Simulation summary

AgZrGe2 [P4/nmm, tetragonal]; GGA-PBEsol; lowest zone-center optical phonon frequency (negative if imaginary): 81.12 cm⁻¹; phonon-limited basal-plane resistivity at room temperature: 23.61 μΩ-cm; c-axis ρe-ph at room temperature: 39.12 μΩ-cm; λ: 0.426; electron mean free path (EMFP) at room temperature: 6.497 nm
RbCsSc2Te4 [P-6m2]; GGA-PBEsol; calculated bandgap: 0.73 eV
ZnMgTi2Sc4N2 [I4/mmm, tetragonal]; r2SCAN+D3(BJ); N(E) within ~0.4 eV of EF: 0.566 states/eV per atom
Cu2NiSiSe4 [Fmm2]; GGA-PBEsol; V/N: 19.7 Å³/atom
pyrochlore Sc2Si2O7, -1% biaxial strain in the (111) plane; DD-RSH-CAM; calculated smallest valence-to-conduction band gap at the same k-point: 7.652 eV
GaRuY [P-62m, hexagonal], on the lattice of ScRuGa; HISS; calculated bandgap: 0.00 eV
TiAuGa2 [P4/mmm]; r²SCAN; lowest zone-center optical phonon frequency (negative if imaginary): 85.06 cm⁻¹
Ca4Sc6O13 [I-43m]; LDA (remark: doubtful); mh* (harmonic average over directions): 6.008 m0
AlNb2C [R-3m, rhombohedral], +1.5% biaxial strain in the (0001) plane; r²SCAN; a: 3.162 Å; lattice parameter c: 20.90 Å; density: 6.187 g cm⁻³; average nearest-neighbour interatomic distance: 2.370 Å; shortest Nb nearest-neighbour distance: 2.185 Å; longest Nb bond length in the first coordination shell: 2.185 Å [expt.: unstrained AlNb2C (P63/mmc): density = 6.44 g/cm³ (ceramic)]
ZnN6 [C2, monoclinic], -1.6% biaxial strain in the (001) plane; HSE; calculated bandgap: 4.87 eV
KBrF6 [R-3, rhombohedral], on the lattice of KClF6; RS-DDH; calculated smallest valence-to-conduction band gap at the same k-point: 6.971 eV
InAgAuCu [P42/mmc, tetragonal], on the lattice of PdAuAgIn; r²SCAN; room-temperature resistivity: 9.0 μΩ-cm